Computed values

monoclinic hafnium dioxide, pair made of substitutional tantalum on the hafnium site and substitutional yttrium on the hafnium site, charge +1, spin 1/2, about C1 symmetry, nucleus: O with 3 Hf at 2.03 to 2.15 Å, 2.76 Å from the atom with the most spin
functional: r2SCAN on HSE06 geometries
remark: in a test radical the isotropic part was over 25% off the all-electron value
isotropic part of the ¹⁷O hyperfine tensor: -13.0 MHz
¹⁷O anisotropic HFCC A_aniso (A∥ = A_iso + 2A_aniso): -12.7 MHz

monoclinic ZrO2 (P21/c), Al on Zr's site next to F on O's site, charge +1, spin 1/2, on the O site with 3 Zr at a mean 2.09 Å, about C1 symmetry, nucleus: O with 3 Zr at 2.13 to 2.24 Å and 1 O at 2.38 Å, with the most spin
functional: PBEsol on HSE06 geometries
remark: a lower, rearranged state exists
isotropic part of the ¹⁷O hyperfine tensor: -29.8 MHz
¹⁷O anisotropic HFCC A_aniso (A∥ = A_iso + 2A_aniso): -80.5 MHz
oxygen-17 quadrupole coupling constant (QCC): -7.68 MHz
Voronoi atomic spin population ρ: 0.528 electrons

sapphire (aluminium oxide), substitutional sodium on the aluminum site, charge -1, spin 1/2, about C1 symmetry, nucleus: O with 4 Al at 1.87 to 2.00 Å, 2.78 Å from the atom with the most spin
functional: PBEsol on HSE06 geometries
isotropic part of the ¹⁷O hyperfine tensor: -1.60 MHz
¹⁷O anisotropic HFCC A_aniso (A∥ = A_iso + 2A_aniso): -4.31 MHz
oxygen-17 quadrupole coupling constant (QCC): 1.79 MHz
Voronoi atomic spin population ρ: 0.025 electrons

ordered Hf₀.₅Zr₀.₅O₂ (Pc, #7), pair made of substitutional aluminum on the hafnium site and substitutional tungsten on the hafnium site, polar orthorhombic phase, Hf and Zr in alternate (001) planes, charge -1, spin 1, about C1 symmetry, nucleus: O with 1 W at 2.06 Å, 1 Hf at 2.13 Å and 1 Zr at 2.14 Å, 2.06 Å from the atom with the most spin
functional: DFT-HSE06
isotropic part of the ¹⁷O hyperfine tensor: 2.48 MHz
¹⁷O anisotropic HFCC A_aniso (A∥ = A_iso + 2A_aniso): 2.41 MHz
oxygen-17 quadrupole coupling constant (QCC): 2.71 MHz
quadrupole asymmetry parameter: 0.84
Voronoi atomic spin population ρ: 0.078 electrons
atomic s spin population ρs (PAW sphere): -0.001 electrons